Simulation summary

| Crystal | Symmetry | System | Theory | Remark | Density of states within about 0.4 eV of the Fermi level [states/eV per atom] |
|---|---|---|---|---|---|
| IrPd3Ni4Si8 | Cm, No. 8 | neutral carbon interstitial, cell size N_atoms = 32 | MS1 | - | 0.285 |
| SiC | C2, No. 5 | germanium substitutional on silicon (site 2 of 3), sublattice concentration 1/15 | r2SCAN+D3(BJ) | doubtful: the cells may differ in a second way, such as a distortion that only some of them made, so their differences needn't come from the stated change | 0.149 |